DFT results

compound	symmetry	theory	phonon-limited basal-plane resistivity at 300 K [uOhm cm]	e-ph resistivity at 300 K (I ∥ c) [uOhm cm]	EPC constant λ	electron mean free path at 300 K [nm]
WV₃C₄	P-6m2	DFT (r2SCAN)	54.93	73.75	0.983	1.792
ordered YTe₀.₅Se₀.₅	P4mm	DFT-PBEsol	29.32	76.60	0.554	4.919